Calculated properties

| crystal | symmetry | case | functional | result |
|---|---|---|---|---|
| hexagonal scandium phosphide (Sc5P3) | P63/mcm, #193 | wavelength: 520, thickness: 10 | r2SCAN+rVV10 | smallest principal plasma frequency ħω_p 2.11 eV; intermediate-to-maximum principal plasma frequency ratio 0.67; R at 520 nm 32 %; plasmonic FOM (−Re ε/Im ε) at 520 nm 0.00; L* 67; a* (redness/greenness) 8 |
| orthorhombic chromium iridium oxide (CrIrO4) | Cmmm, #65 | wavelength: 633, thickness: 10 | r2SCAN | smallest principal plasma frequency ħω_p 2.19 eV; intermediate-to-maximum principal plasma frequency ratio 0.93; R at 633 nm 19 %; plasmonic FOM (−Re ε/Im ε) at 633 nm 0.00; L* 48; a* (redness/greenness) 9 |
| tetragonal strontium tantalum oxide (Sr2Ta5O9) | P4/mmm, #123 | - | r2SCAN | smallest principal plasma frequency ħω_p 1.10 eV; intermediate-to-maximum principal plasma frequency ratio 1; planar-surface αs 63 %; luminous transmittance in daylight (10 nm film) 57 %; plasmonic FOM (−Re ε/Im ε) at 633 nm 0.00; R at 633 nm 34 % |
| rock-salt YS | Fm-3m | - | r2SCAN | smallest principal plasma frequency ħω_p 6.89 eV; intermediate-to-maximum principal plasma frequency ratio 1; planar-surface αs 20 %; luminous transmittance in daylight (10 nm film) 78 %; plasmonic FOM (−Re ε/Im ε) at 633 nm 4.66; R at 633 nm 87 % |
| orthorhombic zirconium iridium germanide (ZrIrGe) | Pnma, #62 | wavelength: 633, thickness: 10 | r2SCAN | smallest principal plasma frequency ħω_p 2.60 eV; intermediate-to-maximum principal plasma frequency ratio 0.81; R at 633 nm 52 %; plasmonic FOM (−Re ε/Im ε) at 633 nm 0.00; L* 75; a* (redness/greenness) 2 |
| orthorhombic sodium barium oxide (NaBa2O) | Cmme, #67 | wavelength: 555, thickness: 200 | PBEsol | smallest principal plasma frequency ħω_p 2.02 eV; intermediate-to-maximum principal plasma frequency ratio 0.89; energy width ΔE of the transparent range above the lowest plasmon resonance 0.72 eV; R at 555 nm 46 %; plasmonic FOM (−Re ε/Im ε) at 555 nm 0.91; L* 72.9 |
| tetragonal yttrium bismuth telluride (Y4Bi3Te) | I4/mmm, #139 | - | r2SCAN | smallest principal plasma frequency ħω_p 3.22 eV; intermediate-to-maximum principal plasma frequency ratio 1; planar-surface αs 61 %; luminous transmittance in daylight (200 nm film) 0.00 %; plasmonic FOM (−Re ε/Im ε) at 555 nm 0.00; R at 555 nm 39 % |
| orthorhombic terbium iron boride (TbFeB) | Pnma, #62 | wavelength: 633, thickness: 10 | r2SCAN | smallest principal plasma frequency ħω_p 1.19 eV; intermediate-to-maximum principal plasma frequency ratio 0.52; R at 633 nm 52 %; plasmonic FOM (−Re ε/Im ε) at 633 nm 0.02; L* 75; a* (redness/greenness) 1 |
| hexagonal Ti3SiN2 | P63/mmc, #194 | wavelength: 633, thickness: 10 | PBEsol | smallest principal plasma frequency ħω_p 2.99 eV; intermediate-to-maximum principal plasma frequency ratio 1; R at 633 nm 68 %; plasmonic FOM (−Re ε/Im ε) at 633 nm 0.59; L* 83; a* (redness/greenness) 2 |
| tetragonal Dy-Th-Pd compound DyTh3Pd12 | P4/mmm, #123 | - | r2SCAN | smallest principal plasma frequency ħω_p 3.38 eV; intermediate-to-maximum principal plasma frequency ratio 1; planar-surface αs 52 %; luminous transmittance in daylight (10 nm film) 18 %; plasmonic FOM (−Re ε/Im ε) at 633 nm 0.00; R at 633 nm 50 % |
| cubic magnesium nickel antimonide (MgNi2Sb) | Fm-3m, #225 | - | r2SCAN | smallest principal plasma frequency ħω_p 5.72 eV; intermediate-to-maximum principal plasma frequency ratio 1; planar-surface αs 44 %; luminous transmittance in daylight (10 nm film) 18 %; plasmonic FOM (−Re ε/Im ε) at 633 nm 0.00; R at 633 nm 55 % |
| hexagonal Ca-Au-In compound CaAu2In | P63/mmc, #194 | wavelength: 633, thickness: 10 | r2SCAN | smallest principal plasma frequency ħω_p 4.32 eV; intermediate-to-maximum principal plasma frequency ratio 1; R at 633 nm 74 %; plasmonic FOM (−Re ε/Im ε) at 633 nm 1.43; L* 86; a* (redness/greenness) -4 |
| La3SbSe2 | C2/m | - | r2SCAN | smallest principal plasma frequency ħω_p 3.38 eV; intermediate-to-maximum principal plasma frequency ratio 0.93; planar-surface αs 58 %; luminous transmittance in daylight (10 nm film) 57 %; plasmonic FOM (−Re ε/Im ε) at 633 nm 0.00; R at 633 nm 21 % |
| monoclinic Sc3SbSe2 | C2/c, #15 | wavelength: 633, thickness: 10 | PBEsol | smallest principal plasma frequency ħω_p 3.13 eV; intermediate-to-maximum principal plasma frequency ratio 0.91; R at 633 nm 37 %; plasmonic FOM (−Re ε/Im ε) at 633 nm 0.00; L* 68; a* (redness/greenness) -1 |
| cubic CaSc3AsSe3 | Pm-3m, #221 | wavelength: 555, thickness: 200 | PBEsol | smallest principal plasma frequency ħω_p 4.36 eV; intermediate-to-maximum principal plasma frequency ratio 1; R at 555 nm 25 %; plasmonic FOM (−Re ε/Im ε) at 555 nm 0.00; L* 57; a* (redness/greenness) -3 |
| cubic nickel indium antimonide (NiInSb) | F-43m, #216 | wavelength: 633, thickness: 10 | r2SCAN | smallest principal plasma frequency ħω_p 5.13 eV; intermediate-to-maximum principal plasma frequency ratio 1; R at 633 nm 56 %; plasmonic FOM (−Re ε/Im ε) at 633 nm 0.00; L* 84; a* (redness/greenness) -7 |
| T2-V5SiB2 | - | wavelength: 430, thickness: 10 | r2SCAN | smallest principal plasma frequency ħω_p 2.93 eV; intermediate-to-maximum principal plasma frequency ratio 0.90; R at 430 nm 50 %; plasmonic FOM (−Re ε/Im ε) at 430 nm 0.00; L* 77; a* (redness/greenness) 3 |
| hexagonal niobium molybdenum telluride (NbMoTe4) | P-6m2, #187 | - | r2SCAN | smallest principal plasma frequency ħω_p 0.81 eV; intermediate-to-maximum principal plasma frequency ratio 1; planar-surface αs 59 %; luminous transmittance in daylight (10 nm film) 27 %; plasmonic FOM (−Re ε/Im ε) at 633 nm 0.00; R at 633 nm 41 % |
| 2H-TaS2 | P63/mmc | wavelength: 500, thickness: 10 | r2SCAN | smallest principal plasma frequency ħω_p 1.21 eV; intermediate-to-maximum principal plasma frequency ratio 1; energy width ΔE of the transparent range above the lowest plasmon resonance 0.73 eV; R at 500 nm 23 %; plasmonic FOM (−Re ε/Im ε) at 500 nm 0.00; L* 55 |
| orthorhombic niobium chromium carbide (Nb2Cr2C3) | Cmcm, #63 | wavelength: 633, thickness: 10 | r2SCAN | smallest principal plasma frequency ħω_p 1.69 eV; intermediate-to-maximum principal plasma frequency ratio 0.83; R at 633 nm 55 %; plasmonic FOM (−Re ε/Im ε) at 633 nm 0.00; L* 78; a* (redness/greenness) 0.00 |
| cubic zirconium palladium nitride (Zr4Pd2N) | Fd-3m, #227 | wavelength: 633, thickness: 10 | r2SCAN | smallest principal plasma frequency ħω_p 2.05 eV; intermediate-to-maximum principal plasma frequency ratio 1; R at 633 nm 52 %; plasmonic FOM (−Re ε/Im ε) at 633 nm 0.07; L* 72; a* (redness/greenness) 8 |
| orthorhombic V-Sn compound V3Sn | Cmcm, #63 | wavelength: 555, thickness: 200 | PBEsol | smallest principal plasma frequency ħω_p 2.01 eV; intermediate-to-maximum principal plasma frequency ratio 0.72; R at 555 nm 55 %; plasmonic FOM (−Re ε/Im ε) at 555 nm 0.00; L* 79; a* (redness/greenness) 1 |
| orthorhombic Er4Sb3Te | Pmmm, #47 | - | r2SCAN+D4 | smallest principal plasma frequency ħω_p 3.61 eV; intermediate-to-maximum principal plasma frequency ratio 0.99; planar-surface αs 62 % |
| orthorhombic Ca-Ni-Sn compound Ca3Ni2Sn7 | Cmmm, #65 | wavelength: 2000, thickness: 10 | r2SCAN+rVV10 | smallest principal plasma frequency ħω_p 2.86 eV; intermediate-to-maximum principal plasma frequency ratio 0.96; R at 2000 nm 85 %; plasmonic FOM (−Re ε/Im ε) at 2000 nm 1.03; L* 76; a* (redness/greenness) 5 |